Simulation summary

HSE06+D3(BJ) gives Zr2NbS3Te3 (space group P3m1, trigonal) a density of states within about 0.2 eV of the Fermi energy of 0.397 states/eV per atom.

PBEsol gives andalusite (Al2SiO5) (+5.4% shear deformation between [100] and [001]) (remark: doubtful: the differences between the cells may be largely numerical noise or rounding) a conduction-band effective mass of 0.44 m0.

PBEsol gives Ag2V2TiSe6 (space group P-31m, trigonal) a formation energy of -0.60 eV atom⁻¹.

MS0 gives an isolated sheet of ordered GeSe0.5Te0.5 (+3% uniaxial strain along the shortest lattice vector, other dimensions fixed) (remark: doubtful) an electron affinity χ of 3.73 eV.